Computed values

Task: estimate the DFT (PBEsol) result for tetragonal BaBr2F2Sr (space group P4mm) (remark: without LO-TO splitting).
Answer: highest zone-center phonon frequency 274 cm-1

Task: estimate the PET-OMat-S (machine-learned potential) result for tetragonal AsBaGeRu2 (space group I4mm) (remark: without LO-TO splitting).
Answer: highest zone-center phonon frequency 269 cm-1

Q: What does DFT (PBEsol) give for omega-phase Nb (remark: without LO-TO splitting)?
A: The highest zone-center phonon frequency is 199 cm-1.

Task: estimate the PET-OMat-S (machine-learned potential) result for TaAlCo4 (space group F-43m) (on the lattice of TaNiCo4) (remark: without LO-TO splitting).
Answer: highest zone-center phonon frequency 404 cm-1

Task: estimate the DFT (PBEsol) result for trigonal P2Sr3 (space group P-3m1) (remark: without LO-TO splitting).
Answer: highest zone-center phonon frequency 226 cm-1

Q: What does r2SCAN meta-GGA give for rhombohedral BaS3Sn (space group R-3c) (remark: without LO-TO splitting)?
A: The highest zone-center phonon frequency is 343 cm-1.

Q: What does HSE06 hybrid DFT give for tetragonal FeInRh2 (space group P4/mmm) (at 3 GPa) (remark: without LO-TO splitting)?
A: The highest zone-center phonon frequency is 265 cm-1.

Q: What does r2SCAN meta-GGA give for monoclinic Au5Sn (space group C2) (remark: without LO-TO splitting)?
A: The highest zone-center phonon frequency is 136 cm-1.

Q: What does PET-OMAD-S (machine-learned potential) give for rhombohedral C7PbSi6 (space group R3m) (remark: without LO-TO splitting)?
A: The highest zone-center phonon frequency is 893 cm-1.

Task: estimate the PET-OMat-S (machine-learned potential) result for tetragonal Al3CuRu2 (space group P4/mmm) (remark: without LO-TO splitting).
Answer: highest zone-center phonon frequency 383 cm-1

Task: estimate the DFT (PBEsol) result for tetragonal Ir2PtTi3 (space group P4/mmm) (-1.2% biaxial strain in the (001) plane) (remark: without LO-TO splitting).
Answer: highest zone-center phonon frequency 298 cm-1

Task: estimate the MACE-MPA-0 (machine-learned potential) result for rhombohedral Cd2SSe3Sn2 (space group R3m) (remark: without LO-TO splitting).
Answer: highest zone-center phonon frequency 203 cm-1